| Crystal | Space group | System | lab value | Functional | Remark | Result |
|---|---|---|---|---|---|---|
| BAs | P63/mmc, #194 | nanosheet, number of layers: 4 | - | hybrid DFT (HSE06) | - | ionization energy 5.2 eV |
| HfSiGeN4 | Cm | - | - | DFT (PBEsol) | - | energy of mixing from HfGe2N4 and HfSi2N4 in the R3m structure 24.02 meV/atom |
| LuScPCl | R3m | (11-20) surface, 7.6 Å film | - | DFT (PBEsol) | - | mean distance to the nearest neighbour 2.581 Å; distance between the film's outermost nuclei 6.005 Å; shortest distance between two atoms 2.507 Å |
| ZrN (10-10) | P63/mmc, #194 | 11.0 Å thick film | ZrN (Fm-3m): work function = 3.9 eV | DFT (PBE) | - | work function 3.9 eV |
| BN (110) | F-43m, #216 | 9.0 Å thick film | - | DFT (PBEsol) | doubtful: it includes the strain energy of another functional's geometry | surface energy 3.1 J/m² |
| Nb2Mo3 | - | (100) film, about 13 Å thick ({211} on the underlying cubic axes), with Re for the outermost Mo | - | DFT (r2SCAN) | - | density of states within about 0.2 eV of the Fermi level 0.673 states/eV per atom |
| TaTe2 | P63/mmc, #194 | - | - | rSCAN | doubtful: it includes the strain energy of another functional's geometry | formation energy -0.4 eV per atom |
| SnOS | P213, #198 | Zr_Sn center, 1 of 8 replaced | - | DFT (PBEsol) | - | substitution energy -5.0 eV |
| WMoSe2Te2 | Pmn21, #31 | - | - | PBE+D3(BJ) | - | bulk modulus 48 GPa |
| WReO6 | P4/mmm, #123 | vanadium atom occupying a W lattice site, 1 of 4 replaced | - | DFT (r2SCAN) | doubtful | density of states within about 0.4 eV of the Fermi level 0.155 states/eV per atom |
| Ag2FeNi3O8 | R-3m | - | - | DFT (PBE) | doubtful | formation energy -0.8 eV per atom |
| FeB-type HfSi (100) | - | 13.7 Å thick film | - | r2SCAN+rVV10 | doubtful: it includes the strain energy of another functional's geometry | surface energy 2.9 J/m² |
| Ga3AlO6 | Cm | neutral Ga vacancy (site 1 of 3), 30-atom cell | - | WC | - | net spin moment of the cell 3 μB; largest spin moment on one atom 0.301 μB |
| MnBi2Te4 | R-3m, #166 | Bi_Te× center (next to 3 Bi), 28 atoms per supercell | - | PBE+rVV10L+U | doubtful: the moment doesn't fit the electron count, so bands are partly filled on this k-mesh | net spin moment of the cell 19.22 μB; largest spin moment on one atom 4.528 μB |
| NbMoSe4 | Pmma, #51 | - | - | PBE+D3(BJ) | without LO-TO splitting | highest zone-center phonon 325 cm⁻¹ |
| Ta2VSi6 | C222, #21 | - | - | DFT (PBE) | - | bulk modulus 180 GPa |
| CoNiB2 | Pmn21 | (100) surface, 5.9 Å film | - | r2SCAN+rVV10 | - | work function 5.4 eV |
| Si3As3N (0001) | P63/m, #176 | 7.7 Å thick film | - | DFT (r2SCAN) | - | mean distance to the nearest neighbour 2.031 Å; distance between the film's outermost nuclei 6.448 Å; shortest distance between two atoms 1.739 Å |
| InGa3O6 | R3, #146 | - | - | DFT (PBEsol) | - | static dielectric constant 15 |
| HfPdAl | F-43m | (110) surface, 6.5 Å film | - | DFT-LDA | doubtful: it includes the strain energy of another functional's geometry | surface energy 1.8 J/m² |
| HfZr5N6 | P2/m | neutral N vacancy (site 4 of 4), 24-atom cell | - | DFT (PBEsol) | - | mean outward shift of the defect site's first shell of neighbours 0.053 Å; largest shift of a host atom 0.054 Å |
| Au3AgIn | P3m1, #156 | - | - | DFT-LDA | - | density of states within about 0.2 eV of the Fermi level 0.326 states/eV per atom |
| 2H-ZnS | - | P_S center, 1 of 18 replaced | - | PET-OMAD-S (machine-learned potential) | - | substitution energy 2.0 eV |
| CuGaSTe (11-20) | R3m, #160 | 7.9 Å thick film | - | AM05 | - | calculated smallest direct gap 1.204 eV |
| MgZn4O5 | I-4, #82 | - | - | DFT (PBEsol) | - | lattice constant a 7.207 Å; lattice constant c 4.559 Å |
| IrPd2NiGe2 | P4/nmm | In substituting for Pd (9-fold site), 25% In | - | revPBE | - | density of states within about 0.4 eV of the Fermi level 0.342 states/eV per atom |
| InGaPSb (11-20) | P3m1, #156 | 6.4 Å thick film | - | PBE+D3(BJ) | - | ionization energy 4.8 eV |
| m-Li2ZrO3 | - | - | - | DFT (PBE) | - | volume 10 Å³ per atom |
| Ga4SbAs2P | P-42m, #111 | - | - | DFT (r2SCAN) | - | calculated band gap 0.5 eV |
| AlB2P3 | P3m1, #156 | P_B× center (site 2 of 2), 24-atom simulation cell, with respect to the elemental phases | - | DFT (PBEsol) | - | formation energy 1.9 eV |
| Ta2NbGe6 | C222, #21 | - | - | optB88-vdW | - | calculated band gap 0.0 eV |
| LaIrSi3 | I4mm, #107 | Pt_Ir center, 1 of 5 replaced | - | DFT (r2SCAN) | - | substitution energy 0.0 eV |